Calculated properties

Task: estimate the PBEsol on HSE06 geometries result for zinc substituting for tin in rutile SnO₂ [P4₂/mnm] (charge +1, spin 3/2, about Cs symmetry, nucleus: Sn with 6 O at 2.00 to 2.16 Å, 2.16 Å from the atom with the most spin, mean of 2 alike) (remark: a lower, rearranged state exists; not a gapped ground state in this method; the isotropic part lacks core polarization).
Answer: isotropic ¹¹⁹Sn hyperfine coupling a 71.0 MHz and axial ¹¹⁹Sn hyperfine coupling b (A∥ = a + 2b) 1.70 MHz